DFT results

r²SCAN run on hexagonal La₂O₃ (space group P-3m1), interstitial cobalt (Coᵢ) (remark: a lower state may be missing) finished: local moment on the Co atom (charge +1, in its PAW sphere) = 1.91 μB, local moment on the Co atom (charge -2, in its PAW sphere) = 0.03 μB